Calculated properties

(11-20)-oriented CuPt-ordered AlInP2 surface [R3m], 4.0 Å slab by HSE03 => E_vac − E_CBM 3.52 eV
rutile HfO2 [P42/mnm], (100) surface, 9.7 Å film by DFT (PBEsol) => E_vac − E_CBM 3.73 eV; vs experimental value: HfO2 (phase not stated): electron affinity = 2.5 eV
InGaAlN3 [Cm], (010) surface, 9.7 Å film by HSE06@PBE => E_vac − E_CBM 3.98 eV
(100)-oriented Al2Cl3Ga2P3 surface [C2], 5.1 Å slab by DFT (PBEsol) => E_vac − E_CBM 4.06 eV